monoclinic HfO2 [P21/c], interstitial C, net spin 1 μB at charge -3 and 0 μB at charge -4, in a metastable form at charge -4; DFT-r2SCAN (remark: one charge is never the lowest (negative U); the same atoms are lower as another defect; this method missed its lab check); (3-/4-) defect level above the top of the valence band: 3.73 eV; (3-/4-) defect level below the bottom of the conduction band: 0.85 eV
amorphous InGaZnO4, H atom (neighbours Zn at 1.63 Å (which has 3 O), Ga at 1.84 Å (5 O); nearest O at 2.55 and 2.57 Å) at an O vacancy holding two H (charge 0; as two H on metals; the missing O was bonded to 1 In, 1 Ga and 1 Zn; nearest metals Ga at 1.8 Å, Zn at 2.2 Å, In at 2.3 Å, Zn at 2.8 Å and Ga at 3.6 Å); HSE06 on r2SCAN geometries (remark: such values missed their lab check, which had only other elements; a learned potential made the glass; includes a lasting rearrangement of the glass); C_Q(²H): 0.062 MHz; quadrupolar asymmetry parameter ηQ: 0.42